Sc substituting for Ti (6-fold site) in Ti2Ni (Fd-3m) (1 in 16) was studied in DFT (PBEsol), where its density of states within about 0.4 eV of the Fermi level equals 1.400 states/eV per atom.
Se substituting for Po in Ra2CuPoO6 (Fm-3m) (1 in 4) was studied in r²SCAN+SOC, where its density of states within about 0.4 eV of the Fermi level equals 0.506 states/eV per atom.
triclinic CdOZnZr4 (#2) was studied in LDA (VWN), where its density of states within about 0.4 eV of the Fermi level equals 0.832 states/eV per atom.
Within LAK, anti-ThCr2Si2-type BiLa2O2 is found to have a density of states within about 0.4 eV of the Fermi level of 0.150 states/eV per atom.
Within DFT (PBEsol), a germanium-for-molybdenum substitution (Ge(Mo)) (6-fold site) in tetragonal B2Mo3 (#127) (with 16.7% germanium) is found to have a density of states within about 0.4 eV of the Fermi level of 0.482 states/eV per atom.
Y substituting for Mo in A15 Mo3Ge (Pm-3n) (1 in 24) was studied in r²SCAN+SOC, where its density of states within about 0.4 eV of the Fermi level equals 0.478 states/eV per atom.
Within DFT (r2SCAN), orthorhombic AuCu3Eu2Ge4 (#21) is found to have a density of states within about 0.4 eV of the Fermi level of 1.336 states/eV per atom, a spin polarisation near the Fermi level of 78.18 % and a largest spin moment on one atom of 6.414 μB.
A molybdenum-for-titanium substitution (Mo(Ti)) in Heusler AlCo2Ti (#225) (1 of 8 replaced) was studied in DFT (PBEsol), where its density of states within about 0.4 eV of the Fermi level equals 0.582 states/eV per atom, its spin polarisation near the Fermi level equals 40.84 %, its net spin moment of the cell equals 9.927 μB and its largest spin moment on one atom equals 0.748 μB.
A neutral bismuth-site vacancy (V(Bi)) in cubic BiZr (#198) (32-atom supercell) was studied in DFT (r2SCAN), where its density of states within about 0.4 eV of the Fermi level equals 0.577 states/eV per atom.
Within r²SCAN+SOC, trigonal AgAl4Cu2Ir (#156) is found to have a density of states within about 0.4 eV of the Fermi level of 0.225 states/eV per atom.
Within HISS, a hafnium-for-calcium substitution (Hf(Ca)) (site 2 of 3) in trigonal Ag3Ca2Mg (#164) (1 of 12 replaced) is found to have a density of states within about 0.4 eV of the Fermi level of 0.444 states/eV per atom.
Within hybrid DFT (HSE06), orthorhombic InMo5V6 (#71) is found to have a density of states within about 0.4 eV of the Fermi level of 0.588 states/eV per atom.
delafossite O2PdRh was studied in DFT (r2SCAN), where its density of states within about 0.4 eV of the Fermi level equals 0.202 states/eV per atom.
Within hybrid DFT (HSE06), S substituting for O in Ba2TiMoO6 (I4/mmm) (1 in 18) (remark: doubtful: the cells may differ in a second way, such as a distortion that only some of them made, so their differences needn't come from the stated change) is found to have a density of states within about 0.4 eV of the Fermi level of 0.178 states/eV per atom.
tetragonal CuGa2Ir2MnTi2 (#115) was studied in r²SCAN+SOC, where its density of states within about 0.4 eV of the Fermi level equals 0.348 states/eV per atom.
tetragonal AgAu4Mn (#123) was studied in DFT (r2SCAN) (remark: not the ground state), where its density of states within about 0.4 eV of the Fermi level equals 0.303 states/eV per atom, its spin polarisation near the Fermi level equals -14.82 % and its largest spin moment on one atom equals 4.332 μB.
Within hybrid DFT (HSE06), a neutral oxygen-site vacancy (V(O)) in tetragonal CaInLa2O (#123) (30-atom supercell) is found to have a density of states within about 0.4 eV of the Fermi level of 0.426 states/eV per atom.
Within DFT (r2SCAN), a lanthanum-for-barium substitution (La(Ba)) in rhombohedral AlBaCaPt (#160) (1 of 7 replaced) is found to have a density of states within about 0.4 eV of the Fermi level of 0.862 states/eV per atom.
Within hybrid DFT (HSE06), a neutral La-on-Pd antisite (site 2 of 3) in La2Pd4Zn3In (P-4m2) (30-atom cell) is found to have a density of states within about 0.4 eV of the Fermi level of 0.538 states/eV per atom.
Within DFT (PBEsol), a cadmium-for-platinum substitution (Cd(Pt)) in fluorite-type platinum dialuminide (1 of 16 replaced) is found to have a density of states within about 0.4 eV of the Fermi level of 0.369 states/eV per atom.
A vanadium-for-molybdenum substitution in cubic MoTa2W (#225) (1 of 8 replaced) was studied in DFT (r2SCAN), where its density of states within about 0.4 eV of the Fermi level equals 0.792 states/eV per atom.
orthorhombic zirconium disilicide (#63) was studied in DFT (PBEsol), where its density of states within about 0.4 eV of the Fermi level equals 0.249 states/eV per atom.
A neutral oxygen-site vacancy (V(O)) in trigonal BaIr2O6 (#162) (27-atom supercell) was studied in hybrid DFT (HSE06), where its density of states within about 0.4 eV of the Fermi level equals 0.174 states/eV per atom.
An yttrium-for-strontium substitution (Y(Sr)) in monoclinic As2Rh2Sr (#14) (1 of 8 replaced) was studied in hybrid DFT (HSE06), where its density of states within about 0.4 eV of the Fermi level equals 0.298 states/eV per atom.